Computed values

With rev-vdW-DF2, we obtain for the band of the Si-H stretch of SiH bonded to three Si (one mode per cell) at the reacting site before the step SiH2Cl2(g) → SiHCl2* + H* (at two bonded surface atoms (bare Ge and bare Ge)) on otherwise H-covered Si(110) (1.3 nm² cell) a harmonic wavenumber of 2065 cm-1. Calculations on a C atom (in C6H17HfN2; bonded to 3 H and N; 3.9 Å above the adsorbate-free surface's top heavy atom) of the adsorbed product of the step O-Hf(NEtMe)3* + H2 → O-HfH(NEtMe)2* + HNEtMe (earlier: Hf(NEtMe)4 binds at O-H and loses NEtMe as HNEtMe) on OH-terminated α-cristobalite SiO2(101) bearing 4.9 single Si–OH groups per square nanometer (surface coverage 0.61 nm⁻²) with r2SCAN ΔSCF on r2SCAN+rVV10 geometries (remark: not checked against measurements; the product may have lower forms) yield a change in C 1s binding energy from its value for C bonded to 3 H and one N in tetrakis(ethylmethylamido)hafnium(IV) vapour of -0.05 eV, an initial-state contribution to the C 1s core-level shift relative to C bonded to 3 H and N in gas-phase Hf(NEtMe)4 of 0.30 eV and a final-state component of ΔBE(C 1s) vs. C bound to 3 H and N in Hf(NEtMe)4(g) of -0.35 eV. With PBE0-D3(BJ), we obtain for the gas-phase reaction BiH2(OMe) → BiH + MeOH (remark: not checked against measurements; spin-orbit coupling is treated only roughly) a reaction enthalpy change, ΔH_rxn (298 K) of 2.0 kJ mol⁻¹ and a ΔS_rxn at 298 K and 1 bar of 135 J/(mol K). With r²SCAN, we obtain for an In atom (bonded to 6 O; 3.87 Å from the defect) at an O vacancy holding two H (charge +2; as one H on metal and a hydroxyl; the missing O was bonded to 1 In, 1 Ga and 1 Zn; nearest metals In at 2.0 Å, Ga at 2.0 Å, Zn at 2.5 Å, Zn at 2.9 Å and Ga at 2.9 Å) in amorphous InGaZnO4 (cooled at 3 K/ps) (remark: not checked against measurements; a learned potential made the glass; without the cell's charged background, about 0.2 eV higher per unit of positive charge; with the core hole its sign may differ) an initial-state contribution to the In 1s binding energy shift from the average over In atoms in the defect-free film of 0.14 eV and a defect-induced initial-state shift in the In 1s binding energy of the same atom of 0.06 eV. Calculations on the As(O) defect in β-gallium(III) oxide [C2/m] (3-fold O site (bonded to 2 tetrahedral Ga), q = -1, off-site As, without phonon–carrier scattering, orientational average) with PBEsol (partly with r2SCAN force constants) + T-matrix and Boltzmann transport (remark: the same calculation in r2SCAN missed its lab check on dopants that give free carriers; the defect's scattering is probably a little low) yield a critical defect concentration for a 10% drop in κ_L at 300 K of 2.8e+19 cm^-3 and a critical defect concentration for a 50% drop in κ_L at 300 K of 4.5e+20 cm^-3. Calculations on the H(i)–H(i) pair in aluminum nitride (charge 0, atom: N with 4 Al at 1.87 to 1.92 Å, 2.1 Å from the defect) with HSE06 ΔSCF on r2SCAN geometries (remark: such values missed their lab check) yield a N 1s core-level binding energy shift from the defect-free crystal of -0.11 eV. Calculations on gaseous HfCp2F2 with PBE0-D3(BJ) yield a minimum Hf-C distance from the central atom to a ligand of 2.505 Å, a longest hafnium-carbon distance from centre to ligand of 2.527 Å, a d_Hf-F (central atom-ligand bond) of 1.930 Å, an IAO charge on the central Hf of 1.60 e and a net atomic charge of the central hafnium atom by Bader partitioning of 2.48 e. Calculations on V_N near the Si3N4/GaN interface on the polar faces of GaN (d = 1.4 Å from interface 1 into GaN, (0001) Ga-face of GaN abutting Si3N4, NN: 4 Ga) with HSE06 (remark: one site in one model; this method missed its lab check) yield an isotropic HFCC (69Ga) of the atom with the largest spin population, charge state +2 of 62.2 MHz. With optB88-vdW//r2SCAN+rVV10, we obtain for the reaction Mo(CO)6 → Mo(CO)5* + CO at a full inhibitor layer of ethanethiol (bound by EtSH + OH* → C2H5S* + H2O; 4.5 per nm²), less one molecule per cell, on amorphous Al2O3 with 7.2 OH per nm² (1.11 nm² cell) (remark: not checked against measurements; one patch of a glass that a learned potential made; the slab has a lower form) a TS energy relative to separated reactants of 0.36 eV, a reaction barrier from the adsorbed state of 1.18 eV, a reaction energy to the adsorbed products, relative to the separated reactants of 0.13 eV and a net reaction energy with reactants and products at infinite separation of 0.14 eV. Calculations on an ordered monolayer of the thiol C8H18S (R-SH → RS* + ½ H2, R = octyl) on adsorbate-free Co(0001) surface (Γ = 3.81 molecules nm⁻², 1/cell) with BEEF-vdW on rev-vdW-DF2 geometries (remark: not checked against measurements) yield a reaction energy per molecule relative to the uncoated surface and gas-phase molecules (negative = favorable) of -1.73 eV and a surface work function prior to functionalisation of 5.14 eV. Calculations on the F(i) defect in cubic boron nitride [F-43m] (charge state -1, free-carrier scattering neglected, defect concentration 1 × 10²⁰ cm⁻³) with r2SCAN + T-matrix and Boltzmann transport (remark: this method missed its lab check on dopants that give free carriers; the defect's scattering is probably a little low) yield a LTC at 300 K with the defect modelled as massless and altering only the interatomic force constants of 340 W m⁻¹ K⁻¹. Calculations on an isolated As⁰–I⁰ atom pair (lowest-energy electronic solution found, vs. two non-interacting atoms) with scalar-relativistic PBE0 (remark: not checked against measurements) yield an interaction energy at a separation of 2.2 Å of -1.724 eV and an interaction energy at a separation of 2.4 Å of -2.399 eV.